First-principles data

We ran r2SCAN on TaS4 (P4/mcc) and found that its G is 58 GPa and its E is 140 GPa. We ran the study of a defect in DD-RSH-CAM (with r2SCAN+rVV10's lattice and size correction) on H_i in O3Sn2 (P21/c, No. 14) and found that its DD-RSH-CAM donor ionization energy is 0.62 eV, its DD-RSH-CAM acceptor ionisation energy of the defect, measured from the valence band edge is 2.39 eV, its deepest defect level from the nearest band edge (DD-RSH-CAM) is 0.62 eV and its ΔE_form(H_i, q = +1, EF = E_VBM) from DD-RSH-CAM with a H2(g) reservoir is -0.65 eV. When Ru3V (P63/mmc, No. 194) is calculated with r2SCAN, the D_calc is 10.94 g cm⁻³, the formation energy ΔEcp relative to the most competing phases is 71 meV per atom, the atomisation energy per atom is 6.01 eV per atom and the density of states at the Fermi level is 1.25 per eV per atom. We ran r2SCAN+rVV10 on Br2SeSr2 (P-3m1, No. 164) and found that its mean atomic volume is 33.7 A^3/atom. We ran r2SCAN on the (121) surface of CaGdZn4 (Imm2) and found that its surface energy σ is 1.02 J/m^2. When AlVZn2 (P4/mmm, No. 123) is calculated with r2SCAN, the G is 87 GPa and the E is 203 GPa. We ran r2SCAN on the (111) Co3ScTi2 surface (P4/mmm, No. 123) and found that its surface energy σ is 2.34 J/m^2. When S2Sr (I4/mcm, No. 140) is calculated with r2SCAN+rVV10, the incompressibility is 56 GPa.